Calculated properties

Within G0W0@ωB97X-D3(BJ)//ωB97X-D3(BJ), gaseous SnF2Br (name: bromodifluorotin) (remark: not checked against measurements) is found to have a negative of the energy of occupied level 13 relative to vacuum, counted from the highest, degenerate levels grouped of 18.0 eV, a negative of the energy of occupied level 14 relative to vacuum, counted from the highest, degenerate levels grouped of 24.7 eV and a negative of the energy of occupied level 15 relative to vacuum, counted from the highest, degenerate levels grouped of 35.6 eV. gaseous Co(CO)2(NO)(NH3) (name: amminedicarbonyl(nitrosyl)cobalt) was studied in G0W0@ωB97X-D3(BJ)//ωB97X-D3(BJ) (remark: not checked against measurements; spin-contaminated), where its negative of the energy of occupied level 13 relative to vacuum, counted from the highest, degenerate levels grouped equals 15.2 eV, its negative of the energy of occupied level 14 relative to vacuum, counted from the highest, degenerate levels grouped equals 15.6 eV, its negative of the energy of occupied level 15 relative to vacuum, counted from the highest, degenerate levels grouped equals 15.8 eV, its negative of the energy of occupied level 16 relative to vacuum, counted from the highest, degenerate levels grouped equals 16.5 eV, its negative of the energy of occupied level 17 relative to vacuum, counted from the highest, degenerate levels grouped equals 18.1 eV and its negative of the energy of occupied level 18 relative to vacuum, counted from the highest, degenerate levels grouped equals 18.8 eV. Within G0W0@ωB97X-D3(BJ)//ωB97X-D3(BJ), gaseous SbO(OH)2 (name: dihydroxooxoantimony) (remark: not checked against measurements) is found to have a negative of the energy of occupied level 13 relative to vacuum, counted from the highest, degenerate levels grouped of 31.1 eV and a negative of the energy of occupied level 14 relative to vacuum, counted from the highest, degenerate levels grouped of 31.5 eV. gaseous Sn(allyl) (name: (allyl)tin) was studied in G0W0@ωB97X-D3(BJ)//ωB97X-D3(BJ) (remark: not checked against measurements), where its negative of the energy of occupied level 13 relative to vacuum, counted from the highest, degenerate levels grouped equals 25.5 eV.